Computed values

Within DFT-r2SCAN, a (100) slab of PtIrP₄ in P2₁/c is found to have a surface energy σ of 1.51 J/m2.

Within DFT-r2SCAN, a (0001) slab of TaPtLaO₆ in P312 is found to have a surface energy σ of 1.24 J/m2.

Within DFT-r2SCAN, a (511) slab of pyrite CuS₂ is found to have a surface energy σ of 0.43 J/m2.

The (021) surface of Sr2HgAs2 in Cmc21 was studied in r²SCAN+rVV10 (remark: may be polar), where its surface energy σ equals 0.81 J/m2.

Within DFT-r2SCAN, a (101̄0) slab of In₂PtSr₂As₃ in P6̄m2 is found to have a surface energy σ of 0.79 J/m2.

A (110) slab of CdHgAs₂P₂ in P4₁ was studied in DFT-r2SCAN (remark: may be polar), where its surface energy σ equals 0.56 J/m2.

A (013) slab of Bi₇Sm₃ in Immm was studied in r²SCAN+rVV10, where its surface energy σ equals 0.79 J/m2.

Within DFT-r2SCAN, a (201) slab of Zn₃SiAs₂Se₂ in P4̄m2 (remark: may be polar) is found to have a surface energy σ of 0.67 J/m2.

Within DFT-r2SCAN, the (010) surface of MgGa2GeN4 in Cmc21 is found to have a surface energy σ of 1.72 J/m2.

Within DFT-r2SCAN, a (0001) slab of InTl₃Sb₂Te₂Se₄ in P3m1 (remark: may be polar) is found to have a surface energy σ of 0.34 J/m2.

Within DFT-r2SCAN, a (112̄6) slab of Mo₃V₂ in R3̄m is found to have a surface energy σ of 3.34 J/m2.

The (10-10) surface of AgTe2 in P-3m1 was studied in r²SCAN+rVV10, where its surface energy σ equals 0.40 J/m2.

Within DFT-r2SCAN, a (213̄1) slab of WC-type CrC (non-spin-polarized) is found to have a surface energy σ of 3.51 J/m2.

Within r²SCAN+rVV10, a (213̄1) slab of BiRh₃NiY₄Te₃ in R3m (non-spin-polarized) is found to have a surface energy σ of 1.34 J/m2.

Within r²SCAN+rVV10, a (111) slab of Ru₃Ti₃AsP₂ in Cm is found to have a surface energy σ of 2.11 J/m2.

A (001) slab of Zr₅N₄ in I4/m was studied in DFT-r2SCAN, where its surface energy σ equals 1.55 J/m2.

A (310) slab of BiMgLi in Cmmm was studied in DFT-r2SCAN (remark: perhaps lowered by a distortion), where its surface energy σ equals 0.19 J/m2.

Within DFT-r2SCAN, a (001) slab of RhPtLiO₄ in Imma (remark: may be polar) is found to have a surface energy σ of 1.61 J/m2.

Within DFT-r2SCAN, the (101) surface of CuGaSi2P4 in I-4 (remark: may be polar) is found to have a surface energy σ of 1.15 J/m2.

A (001) slab of AlGa₇Sb₄As₄ in Pm was studied in r²SCAN+rVV10, where its surface energy σ equals 0.69 J/m2.

Within DFT-r2SCAN, the (101) surface of Cs6TlGaSb4 in Cm is found to have a surface energy σ of 0.11 J/m2.

The (221) surface of ErGa3 in Pm-3m was studied in DFT-r2SCAN, where its surface energy σ equals 0.97 J/m2.

A (110) slab of AgNb₃ in Pm3̄n was studied in r²SCAN+rVV10, where its surface energy σ equals 2.57 J/m2.

Within r²SCAN+rVV10, a (010) slab of SnGaInCdP₄ in P222 is found to have a surface energy σ of 1.00 J/m2.